With r2SCAN meta-GGA, we obtain for the perfect 60° dislocation in ZnS [F-43m] (Burgers vector 1/2⟨110⟩, line along ⟨110⟩, glide plane (111), core structure: glide set, with a 5/7 ring and a single period, dipole array with cores 19 Å apart) (remark: not checked against measurements) a mean line energy of the S and Zn cores, including core and elastic contributions of 1.056 eV/Å, an elastic energy prefactor Kb²/(4π) of the dislocation line of 0.341 eV/Å and a volume change per unit dislocation length, S/Zn core average of 0.3 Å³/Å.